Within MACE-MPA-0 (machine-learned potential), BaPbLaPO6 in F-43m (remark: doubtful: the cell and its end members may not have kept one structure) is found to have an energy of mixing from Ba2LaPO6 and Pb2LaPO6 in the Fm-3m structure of -18.18 meV/atom.